First-principles data

TaC (space group Fm-3m), Mn migration by the interstitial mechanism by RPBE on r²SCAN geometries → magnetic moment of Mn (in the lowest state) 1.03 μB
W (space group Im3̄m, cubic), W-site Mn at the energy barrier top for 1/2[111̄] shear on (112) by DFT (r2SCAN) → magnetic moment of Mn (on the site nearest the fault plane) 3.20 μB, magnetic moment of Mn (far from the fault) 3.11 μB